{"compound": "Hf₂TiPd₂Al₅", "space_group": "P4/mbm, No. 127", "method": "DFT-r2SCAN", "mean ε2 over 800–2500 nm (interband only, no Drude term)": 41}
{"compound": "La6GeS5", "space_group": "C2/m", "method": "r2SCAN+rVV10", "mean ε2 over 800–2500 nm (interband only, no Drude term)": 3.2}